According to r²SCAN+rVV10, the (101) surface of monoclinic Cd1 O6 Pb2 Te1 (P2<sub>1</sub>/c) has a surface energy of 0.9 J/m2.
According to r²SCAN+rVV10, the (1-10) surface of triclinic In7 Se20 Ta1 (P1) has a surface energy of 0.1 J/m2.